Computed values

formula  case  method  remark  total electron-impact ionization cross section at 100 eV [Å²]  total electron-impact ionization cross section at 200 eV [Å²]  total electron-impact ionization cross section at 500 eV [Å²]  total electron-impact ionization cross section at 1000 eV [Å²]
gaseous MgClBr  name: bromochloromagnesium  binary-encounter-Bethe (BEB) theory on G0W0 levels//ωB97X-D3(BJ)  not checked against measurements  9.59  7.08  3.92  2.32
gaseous GeCl4(py)  name: tetrachloro(pyridine)germanium  binary-encounter-Bethe (BEB) theory on G0W0 levels//ωB97X-D3(BJ)  not checked against measurements  28.8  22.4  12.9  7.75